Simulation summary

crystal, symmetry, case, method, remark, result
(0001)-oriented Cu2HfP2 surface, P-3m1, 12.1 Å film, DFT (r2SCAN), -, DOS near EF (about ±0.2 eV) 0.139 states/eV per atom
Ti4SiPd, P-6m2, "(11-20) surface, 6.7 Å film", DFT-PBE, -, DOS near EF (about ±0.2 eV) 1.682 states/eV per atom
Fe2CoPd, P4/mmm, -, WC, -, DOS near EF (about ±0.2 eV) 0.681 states/eV per atom; average electron speed at the Fermi level 3.413 10⁵ m/s; spin polarization ratio near the Fermi energy -55.33 %; max. atomic spin moment ms 2.904 μ_B
(100)-oriented SrNi2Ge2 surface, I4/mmm, 6.2 Å film, DFT-PBE, -, DOS near EF (about ±0.2 eV) 0.547 states/eV per atom
(010)-oriented TiTaAl4 surface, Amm2, 7.8 Å film, DFT-PBE, -, DOS near EF (about ±0.2 eV) 0.505 states/eV per atom
molybdenum dioxide, -, "(100) thin film, about 9 Å thick, with Se for the outermost O", PW91, -, DOS near EF (about ±0.2 eV) 0.416 states/eV per atom; spin polarization ratio near the Fermi energy 0.47 %; max. atomic spin moment ms 1.548 μ_B
(110)-oriented OsRuB4 surface, Pmm2, 9.7 Å film, vdW-DF, -, DOS near EF (about ±0.2 eV) 0.318 states/eV per atom
Ti2AlC MAX phase, P63/mmc, "(11-20) surface, 6.1 Å film", DFT-PBE, -, DOS near EF (about ±0.2 eV) 0.766 states/eV per atom
L12 Pd3Au, Pm-3m, -, DFT (LDA), -, DOS near EF (about ±0.2 eV) 1.302 states/eV per atom
(100)-oriented RuCoSi2 surface, P21, 13.8 Å film, DFT-PBE, -, DOS near EF (about ±0.2 eV) 0.504 states/eV per atom; spin polarization ratio near the Fermi energy -8.92 %; max. atomic spin moment ms 0.655 μ_B
(111)-oriented ruthenium surface, Fm-3m, 6.6 Å film, DFT-PBEsol, -, DOS near EF (about ±0.2 eV) 0.996 states/eV per atom
(010)-oriented ordered Hf0.5Ti1.5N surface, Amm2, 10.4 Å film, DFT-PBE, -, DOS near EF (about ±0.2 eV) 0.751 states/eV per atom
(100)-oriented HfTiGe2Si2 surface, C2, 8.8 Å film, DFT-PBE, -, DOS near EF (about ±0.2 eV) 0.504 states/eV per atom
Mn3Pd2Au, Cmmm, "(010) surface, 18.1 Å film", DFT-PBEsol, -, DOS near EF (about ±0.2 eV) 0.674 states/eV per atom; spin polarization ratio near the Fermi energy -54.45 %; max. atomic spin moment ms 4.115 μ_B
(100)-oriented Sr2LaTaAs4 surface, C2/m, 21.4 Å film, revPBE, doubtful, DOS near EF (about ±0.2 eV) 0.288 states/eV per atom
(100)-oriented AuIn2 surface, P4/nmm, 8.9 Å film, DFT-PBE, -, DOS near EF (about ±0.2 eV) 0.437 states/eV per atom